Simulation summary

r²SCAN predicts that BeS3TeZn3 (R3m) has an enthalpy of formation of -0.86 eV per atom. AM05 gives B6CLi (Amm2) (remark: doubtful: it includes the strain energy of another functional's geometry) an enthalpy of formation of -0.23 eV per atom. rVV10 predicts that an atomically thin sheet of MnNi2S6 (C2/m) (1 ML) has an enthalpy of formation of -0.38 eV per atom. r²SCAN+D3(BJ)-ATM gives KAgSe (P4/nmm) an enthalpy of formation of -0.81 eV per atom. PBEsol gives CoRuSi2Ta2 (R-3m) an enthalpy of formation of -0.18 eV per atom. PBEsol gives Ca4ZnCu5Al2 (Amm2) an enthalpy of formation of -0.21 eV per atom. r²SCAN+D3(BJ)-ATM predicts that Se6Ti2V (C2/m) has an enthalpy of formation of -1.13 eV per atom. PBEsol predicts that GaNbZn (P4/nmm) has an enthalpy of formation of -0.24 eV per atom. PBEsol gives BaCa3Cu2Pt6 (R3m) an enthalpy of formation of -0.73 eV per atom. HSE06 gives PbTiO3 (C2/m) an enthalpy of formation of -2.34 eV per atom. In the lab, PbTiO3 (P4mm) shows a formation enthalpy of -1195 kJ/mol, or -2.4765 eV/atom (298 K). SevenNet-0 (machine-learned potential) predicts that NiAl3 (Pnma) has an enthalpy of formation of -0.42 eV per atom. In experiments on it, the formation enthalpy is -36 kcal/mol (orthorhombic, 298 K). HSE06 predicts that AlAu2Pd3 (Cmmm) (remark: doubtful: it includes the strain energy of another functional's geometry) has an enthalpy of formation of -0.57 eV per atom. PBEsol+SOC gives InScYZn (P4_2/mmc) (remark: doubtful: it includes the strain energy of another functional's geometry) an enthalpy of formation of -0.41 eV per atom. r²SCAN+D3(BJ)-ATM gives OSc2 (I4_1/amd) an enthalpy of formation of -2.20 eV per atom. r²SCAN gives AgIn3P2Te2 (P-4m2) an enthalpy of formation of -0.35 eV per atom. PET-OMAD-S+D3(BJ) (machine-learned potential) predicts that Al2InSb3 (Cmc2_1) has an enthalpy of formation of -0.01 eV per atom. MACE-MPA-0 (machine-learned potential) gives Rh4TiV3 (I4/mmm) an enthalpy of formation of -0.44 eV per atom. AM05 predicts that NbTaW4 (P-1) (remark: doubtful: it includes the strain energy of another functional's geometry) has an enthalpy of formation of -0.06 eV per atom. rev-vdW-DF2 predicts that Ge2SbAsF10 (P1) has an enthalpy of formation of -2.22 eV per atom. vdW-DF predicts that Ta2Pd4Hg3 (C2/m) (remark: doubtful: it includes the strain energy of another functional's geometry) has an enthalpy of formation of -0.05 eV per atom. MACE-MPA-0 (machine-learned potential) predicts that CoNi3Pt (I4mm) has an enthalpy of formation of -0.01 eV per atom. HSE06 predicts that Nb3Ni2 (I4/mmm) (remark: doubtful: it includes the strain energy of another functional's geometry) has an enthalpy of formation of -0.08 eV per atom. vdW-DF gives B-tantalum(V) oxide (remark: doubtful: it includes the strain energy of another functional's geometry) an enthalpy of formation of -3.16 eV per atom. When Ta2O5 (phase not stated) is measured, the formation enthalpy is -489 kcal/mol, or -3.029 eV/atom (298 K). SevenNet-l3i5 (machine-learned potential) gives CNbTi (R3m) an enthalpy of formation of -0.58 eV per atom. SevenNet-0 (machine-learned potential) gives Ga4MgSr (P6/mmm) an enthalpy of formation of -0.33 eV per atom. HSE06 predicts that BaBiPdSb (Cmcm) (remark: doubtful: it includes the strain energy of another functional's geometry) has an enthalpy of formation of -0.87 eV per atom. r²SCAN+D3(BJ) gives Cd4S2SeTe (Amm2) (remark: doubtful: it includes the strain energy of another functional's geometry) an enthalpy of formation of -0.69 eV per atom. r²SCAN+rVV10 gives MnRe3Si4Sr4 (I-42m) (remark: not the ground state) an enthalpy of formation of -0.30 eV per atom. GAM predicts that Nb2RuTe4 (C2/m) (remark: doubtful: it includes the strain energy of another functional's geometry) has an enthalpy of formation of 0.08 eV per atom. LAK predicts that O15Sb3Sr5Ta (P3m1) (remark: doubtful: it includes the strain energy of another functional's geometry) has an enthalpy of formation of -2.65 eV per atom. SevenNet-0 (machine-learned potential) predicts that Ga6LaNi4 (P-6m2) has an enthalpy of formation of -0.49 eV per atom. r²SCAN+D3(BJ) gives BrCl3I4Zr4 (P1) an enthalpy of formation of -1.57 eV per atom.